When CdHgTe4Zn2 (Amm2, no. 38) (Cm order with 46% unlike pairs) is calculated with HSE06, the ρ is 6.178 g cm⁻³, the ⟨dNN⟩ is 2.716 angstrom, the a-axis lattice constant is 8.976 angstrom, the cell length b is 8.989 angstrom and the lattice constant c is 12.71 angstrom.